compound & space group & method & net magnetic moment μ [μB per atom] \\
\hline
CrZnN$_{2}$ & I$\bar{4}$2d & r2SCAN meta-GGA & 0.5 \\
In$_{3}$Ba$_{4}$ & R$\bar{3}$m & r2SCAN meta-GGA & 0.1 \\